Computed values

Crystal; Case; Theory; Remark; Result
p(2×2) buckled-dimer reconstruction of clean Ge(100); "band of the rock of CH3 bonded to N (the highest in wavenumber of 4 such; one mode per cell) at the reacting site after the step SiMe3(NMe2) → SiMe3* + NMe2*, slab model with a cell area of 1.3 nm²"; r2SCAN+rVV10; the product may have lower forms; share of the named motion in the band 68 %
bixbyite yttrium(III) oxide; H-Ge pair (H(i)–Ge(Y)), charge +1, spin 1/2, on the Y site with 6 O at a mean 2.28 Å, about C1 symmetry, nucleus: O with 1 H at 0.98 Å and 3 Y at 2.25 to 2.38 Å, 3.07 Å from the atom with the most spin; HSE06; this charge is never the stable one; net p spin on the atom (in its PAW sphere) 0.051 electrons
the aqueous equilibrium [Ge(H2O)4]²⁺ + C2O4²⁻ ⇌ [Ge(C2O4)(H2O)] + 3 H2O; ligand, in any protonation state: oxalate; r2SCAN-D4/SMD//B3LYP-D4 with 12 explicit outer waters; "the same calculation in ωB97M-V/SMD missed its lab check; the method's mean absolute error on like measurements is 2.9 log units"; log10 of the binding constant at 25 °C 10.8
amorphous phase of In-Ga-Zn-O with 1:1:4 cation stoichiometry; O atom (bonded to 1 In, 1 Ga and 2 Zn at 1.86 to 2.25 Å), undefected host, quenched structure no. 5; r2SCAN with semicore states; "such values missed their lab check; a learned potential made the glass; the sign means little, as η is near 1"; quadrupole coupling C_Q of ¹⁷O 1.61 MHz